1. rock-salt strontium monoxide (space group Fm3̄m, #225), at 16 gigapascals: AM05 mean electron effective mass 0.47 electron masses [lab value: SrO (Fm-3m) at ambient pressure: electron mass = 0.77 m_e (polaron, Hall mobility)]
2. rhombohedral BaLaNO (space group R3m, #160), +1.5% isotropic strain within the (101̄0) plane: MACE-MPA-0 (machine-learned potential) volume 20.4 Å³ per atom
3. ZnMoO4 (space group P2/c), +3% uniaxial strain along [001], other dimensions held: HSE06 mean distance to the nearest neighbour 1.844 Å, shortest distance from O to its first shell of neighbours 1.756 Å, longest distance from O to its first shell of neighbours 2.193 Å
4. Heusler Co2MnGa (space group Fm-3m), +1.6% uniaxial strain along [110]: MACE-MPA-0 (machine-learned potential) volume 11.9 Å³ per atom